First-principles data

| formula | symmetry | system | method | result | measured |
|---|---|---|---|---|---|
| trigonal ordered Sn0.75Ge0.25Se2 | P-3m1 | - | PBE+D3(BJ) | cell parameter a 7.569 Å; c lattice constant 5.967 Å; D_calc 5.949 g/cm3; average nearest-neighbor distance ⟨dNN⟩ 2.655 Å | - |
| orthorhombic CoPbH3 | Cmcm | at 1 GPa | rVV10 | cell parameter a 3.293 Å; unit cell dimension b 13.77 Å; c lattice constant 5.030 Å; D_calc 7.838 g/cm3; average nearest-neighbor distance ⟨dNN⟩ 1.497 Å; shortest bond length from Co to its first coordination sphere 1.598 Å | - |
| K2SrNiN6O12 | Fm-3 | at 4.5 GPa | r2SCAN | cell parameter a 10.13 Å; D_calc 3.201 g/cm3; average nearest-neighbor distance ⟨dNN⟩ 1.503 Å; shortest bond length from K to its first coordination sphere 2.924 Å; distance from K to its farthest first-shell neighbor 2.924 Å; volume change -8.414 % | K2SrNiN6O12 (J2_1 or related cubic structure, Fm-3) at ambient pressure: a = 10.51 Å |
| tetragonal tantalum dioxide fluoride (TaO2F) | P42/mmc | -3% biaxial strain in the (001) plane | PBE | cell parameter a 3.858 Å; c lattice constant 7.794 Å; D_calc 6.640 g/cm3; average nearest-neighbor distance ⟨dNN⟩ 1.934 Å; shortest bond length from O to its first coordination sphere 1.929 Å; distance from O to its farthest first-shell neighbor 1.949 Å | - |